DFT results

[rev-vdW-DF2] Zr(CH3CH(CH2)CH3)Cl3 adsorbed on Al-terminated D023-ZrAl3(110): longest carbon-carbon bond length in the adsorbate = 1.55 Å, longest zirconium-chlorine bond length in the adsorbate = 2.57 Å
[rev-vdW-DF2] NiCp(NO) adsorbed on Ni/Si-terminated NiSi(111) precovered with 2.6 H per nm², 1.16 nm² cell: longest carbon-carbon bond length in the adsorbate = 1.44 Å, Ni–N bond distance in the adsorbate = 1.92 Å, N–O bond distance in the adsorbate = 1.49 Å
[rev-vdW-DF2] CH3CH(CH3)OH adsorbed on Ir(111) precovered with 2.5 Me-amd per nm², 1.61 nm² cell, Me-amd: N,N'-dimethylacetamidinate: longest carbon-carbon bond length in the adsorbate = 1.53 Å, C–O bond distance in the adsorbate = 1.44 Å
[rev-vdW-DF2] cyclo[CH2CH2CH2CH2CH2] adsorbed on Al/Cu-terminated η2-CuAl(001) (axes b < c < a): longest carbon-carbon bond length in the adsorbate = 1.55 Å